First-principles data

r²SCAN+rVV10//rev-vdW-DF2 gives the reaction Ir(cod)(Cp)* + H* → Ir(cod)* + CpH* on Ir(100) (cod: 1,5-cyclooctadiene) (remark: the same calculation in rev-vdW-DF2 missed its lab check; the path may rise further; only an estimate, as no saddle converged) an ETS − EIS, with the reactants adsorbed separately as the initial state of 0.42 eV.
rev-vdW-DF2 predicts that the reaction Ru(cymene)(chd)* + O* → Ru(cymene)* + cyclo[CH(O)CH2CH2CHCHCH]* on Ru(10-15) (chd: 1,3-cyclohexadiene, cymene: p-cymene) (remark: this method missed its lab check; an adsorbate's ring lies on the surface, and has nearly left its metal; the barrier may be far too high, as the path may not begin at the reactant's lowest pose; only an estimate, as no saddle converged) has an ETS − EIS, with the reactants adsorbed separately as the initial state of 1.60 eV.
optB88-vdW//rev-vdW-DF2 predicts that the elementary step CH2C(O)CHC(CH2)O* + O* → CH2C(O)CHC(CH)O* + OH* on Rh(100) (remark: the same calculation in rev-vdW-DF2 missed its lab check) has an ETS − EIS, with the reactants adsorbed separately as the initial state of 1.29 eV.
optB88-vdW//rev-vdW-DF2 predicts that the surface step Hf(CH3O)* + H* → Hf* + CH3OH* on a HfN(100) surface terminated by both Hf and N (remark: the same calculation in rev-vdW-DF2 missed its lab check; the saddle is only one stage's, and another may be higher; DFT didn't follow the whole path) has an ETS − EIS, with the reactants adsorbed separately as the initial state of 2.71 eV.